At the rev-vdW-DF2 level, H2O2(ads) → OOH(ads) + H(ads) on Ir(111) at a PF3 precoverage of 2.9 nm⁻² (1.03 nm² cell) (remark: a reactant or product has no intact minimum; further bonds break past the saddle) shows an O-H bond length in the transition state (breaking bond) of 1.39 Å, an imaginary frequency of the transition state (magnitude, rigid slab) of 1057 1/cm, a net adsorbate charge at the transition state from Bader analysis of -0.18 e and a zero-point energy contribution to the forward activation barrier of -0.19 eV.
According to rev-vdW-DF2, bond scission in CHOH* yielding HCO* + H* on Si-terminated HfSi(210) (axes chosen so that b < c < a) has an O-H bond length in the transition state (breaking bond) of 1.32 Å, an imaginary frequency of the transition state (magnitude, rigid slab) of 1433 1/cm, a net adsorbate charge at the transition state from Bader analysis of -1.57 e and a zero-point energy contribution to the forward activation barrier of -0.17 eV.
According to rev-vdW-DF2, acetylacetone dissociation (Hacac* → acac* + H*) on Rh(100) (Hacac: acetylacetone (enol), acac: acetylacetonate) has an O-H bond length in the transition state (breaking bond) of 1.36 Å, an imaginary frequency of the transition state (magnitude, rigid slab) of 1213 1/cm, a net adsorbate charge at the transition state from Bader analysis of -0.52 e and a zero-point energy contribution to the forward activation barrier of -0.19 eV.
At the rev-vdW-DF2 level, CH3CH2OH(ads) → CH3CH2O(ads) + H(ads) on Ru(0001) at a CH3 precoverage of 5.9 nm⁻² (1.02 nm² cell) shows an O-H bond length in the transition state (breaking bond) of 1.41 Å, an imaginary frequency of the transition state (magnitude, rigid slab) of 1108 1/cm, a net adsorbate charge at the transition state from Bader analysis of -0.39 e and a zero-point energy contribution to the forward activation barrier of -0.23 eV.